{"compound": "YCo4Si2", "space_group": "#136", "method": "DFT-r2SCAN", "4d-projected electron count per Y site in the occupied bands": 2.5, "centroid of the occupied Y 4d PDOS (EF = 0) [eV]": -2.90, "3d-projected electron count per Co site in the occupied bands": 7.8, "centroid of the occupied Co 3d PDOS (EF = 0) [eV]": -2.44, "3p-projected electron count per Si site in the occupied bands": 3.1, "centroid of the occupied Si 3p PDOS (EF = 0) [eV]": -3.65}